Simulation summary

crystal, space group, system, theory, remark, result
ordered CaSe0.8S0.2, Immm, "(0 0 1) surface, outermost layer half a plane of CaS, subsurface CaSe, from the bulk band edges", HSE06 hybrid DFT, -, valence band maximum below the vacuum level 4.95 eV
Magnéli phase V6O11, -, "(1 0 3) surface, outermost layer half a plane of O, subsurface half a plane of O, 2 O and 2 O", r2SCAN meta-GGA, -, surface energy per unit area 0.92 J/m^2
Sn5O2(PO4)2, P-1, "(001) surface, ending in O over O and P", r2SCAN meta-GGA, -, surface energy per unit area 0.34 J/m^2
Cr5 S8, C2/m, "(1 1 -1) surface, outermost layer S, subsurface S and Cr", r2SCAN meta-GGA, -, work function 5.65 eV
AgIn0.9Ga0.1Te2, I-42d, random solid solution, HSE06 hybrid DFT, -, calculated E_gap with SO coupling 0.83 eV; calculated bandgap bowing coefficient b 0.07 eV
CrVO4-III, -, "(0 0 1) surface, outermost layer half a plane of Cr, subsurface O", r²SCAN+U, -, calculated electronic band gap of the surface 1.91 eV
Ag1 Cs1 O1, I4/mmm, "(0 0 1) surface, outermost layer Ag1 Cs1 O1, subsurface Ag1 Cs1 O1, from the bulk band edges", r²SCAN+rVV10, -, valence band maximum below the vacuum level 3.79 eV
Mn1 Se8 V4, F-43m, "(1 1 1) surface, outermost layer V, subsurface 3 Se and, on the other side, outermost layer Mn, subsurface Se", r2SCAN meta-GGA, -, γ_avg 0.61 J/m^2; directionally averaged mean tensile surface stress f 0.7 N/m
O14 Pb5 Ti5, P1, "hydrogen in an interstitial position, growth conditions giving the lowest defect formation energy", r²SCAN with HSE06 band edges, further charges may be stable, energy of formation for net charge +1 with the electron chemical potential at the VBM -0.48 eV; energy of formation for net charge 0 with the electron chemical potential at the VBM 0.75 eV; energy of formation for net charge -1 with the electron chemical potential at the VBM 2.69 eV
Fe3 O3 Se2 Sr2, Pbam, "neutral missing strontium atom, μ_Sr at the Sr-rich limit", r2SCAN meta-GGA, -, formation energy before relaxation 5.08 eV; Δμ_tot 0.0 μ_B
B1 MgO, -, complex of nitrogen replacing oxygen and nitrogen replacing oxygen, HSE06 hybrid DFT, N_O–N_O(+4) may not be converged, complex binding energy (isolated defects minus complex) for N_O^• + N_O^••• ⇌ (N_O–N_O)^•••• 3.78 eV
Bi3 Ga1 S6, Cmc21, "tin replacing bismuth, 8b site (0.19, 0.4, 0.07)", HSE06 hybrid DFT, -, E(+1/-1) - E_VBM 1.10 eV; E_CBM - E(+1/-1) 1.04 eV
Cu1 Se1 Tl1, P4/nmm, -, r²SCAN+rVV10, -, E_exf 27.9 meV Å⁻²; exfoliation energy per atom 75 meV atom⁻¹; single-layer ionisation potential 3.34 eV
Mg1 O6 Pt1 Sr3, R-3c, "(01-12) surface, outermost layer O, subsurface Sr, from the bulk band edges", r2SCAN meta-GGA, -, valence band maximum below the vacuum level 4.72 eV
BaSr4O5, C2/m, "neutral Sr vacancy, site 4i at 0.2 0 0.8, Sr-rich", r2SCAN meta-GGA, -, formation enthalpy 7.93 eV
anti-ThCr2Si2-type Gd2BiO2, -, "(1 0 1) surface, outermost layer half a plane of Bi, subsurface O", r2SCAN meta-GGA, -, out-of-plane displacement of outer bismuth atoms (positive away from the slab centre) -0.72 angstrom
diamond-cubic Ge, -, complex of a substitutional arsenic dopant and a substitutional carbon dopant, r2SCAN meta-GGA, -, lowest energy found at a separation of 4.01 Å relative to the nearest-neighbor pair (charge state +1) -0.38 eV; lowest energy found at a separation of 4.71 Å relative to the nearest-neighbor pair (charge state +1) -0.41 eV; lowest energy found at a separation of 5.68 Å relative to the nearest-neighbor pair (charge state +1) -0.39 eV
A15 Ta3Sn, -, "(2 1 1) surface, outermost layer Ta, subsurface TaSn", r2SCAN meta-GGA, -, out-of-plane displacement of outer tantalum atoms (positive away from the slab centre) -0.28 angstrom
Ga1 La1 Pd1, Pnma, "(0 0 1) surface, outermost layer La, subsurface Pd", r2SCAN meta-GGA, -, out-of-plane displacement of outer lanthanum atoms (positive away from the slab centre) -0.11 angstrom
α-quartz SiO2, -, "oxygen-vacancy-assisted migration of oxygen-site carbon, -2 charge state", RPA+ on HSE06's orbitals, "The r2SCAN search in the smaller supercell gave a path whose top lies 0.4 eV above this path's highest saddle in that same cell; In r2SCAN a form with the empty site further from the guest, or the host further rearranged, lies up to 0.8 eV below the lowest compact form; The r2SCAN search in 72 sites also met a path whose top is at only about 4.2 eV; The lowest form's or the saddle's largest moves, in the smaller cell and then in HSE06, add up to over 0.8 Å, so HSE06's value is less sure; In earlier runs, with structures that HSE06 relaxed itself, its barrier was 4.41 eV, so r2SCAN's may not suit this or the later methods; this method missed its lab check", migration barrier along [0 0 1] 4.42 eV
Mg2ZnSeS2, Cmc21, Ho on Zn's site, r²SCAN with HSE06 band edges, further charges may be stable; 4f levels left out, E(+1/0) - E_VBM 3.41 eV; E_CBM - E(+1/0) 0.40 eV
As4 Mg1, P41212, "missing arsenic atom, 8b site (0.02, 0.9, 0.13)", r²SCAN with HSE06 band edges, further charges may be stable, E(+1/-1) - E_VBM 0.86 eV; E_CBM - E(+1/-1) 0.61 eV
cotunnite HfO2, -, hafnium interstitial, HSE06 hybrid DFT, -, E(+4/+3) - E_VBM 2.73 eV; E_CBM - E(+4/+3) 2.25 eV; E(+3/+2) - E_VBM 2.95 eV; E_CBM - E(+3/+2) 2.03 eV
η-Cu2In, P63/mmc, "(21-31) surface, ending in half a plane of Cu over In", r2SCAN meta-GGA, -, out-of-plane displacement of outer copper atoms (positive away from the slab centre) -0.34 angstrom
I3 Np1, Cmcm, "(0 1 0) surface, outermost layer I, subsurface 2 I", r²SCAN+rVV10, -, out-of-plane displacement of outer iodine atoms (positive away from the slab centre) 0.04 angstrom
Mo1 O4 Zn1, P-1, "(0 1 -1) surface, outermost layer O, subsurface 2 O, from the bulk band edges", r2SCAN meta-GGA, -, E_vac − E_CBM 3.65 eV
Sn1 Sr2, Pnma, "neutral missing strontium atom, Sr-rich growth conditions, 4c site at fractional coordinates (0.15, 0.25, 0.57)", r2SCAN meta-GGA, -, formation enthalpy 2.26 eV
pre-perovskite PbTiO3, I4/m, interstitial H, HSE06 hybrid DFT, -, E(+1/0) - E_VBM 3.05 eV; E_CBM - E(+1/0) 0.46 eV; E(0/-1) - E_VBM 3.20 eV; E_CBM - E(0/-1) 0.32 eV
galena (PbS), Fm-3m, tantalum in an interstitial position, HSE06 hybrid DFT, further charges may be stable, E(+2/+1) - E_VBM 0.81 eV; E_CBM - E(+2/+1) 0.00 eV; E(+1/0) - E_VBM 0.81 eV; E_CBM - E(+1/0) 0.00 eV
chalcopyrite MgSiP2, -, carbon replacing phosphorus, HSE06 hybrid DFT, further charges may be stable, E(0/-1) - E_VBM 0.33 eV; E_CBM - E(0/-1) 1.67 eV
beta-Si3N4, -, palladium in an interstitial position, HSE06 hybrid DFT, -, E(-1/-2) - E_VBM 5.19 eV; E_CBM - E(-1/-2) 0.57 eV
Ga0.933Ru0.067As, F-43m, random solid solution, r2SCAN meta-GGA, -, mean nearest-neighbour Ga–As distance 2.46 angstrom; mean nearest-neighbour Ru–As distance 2.36 angstrom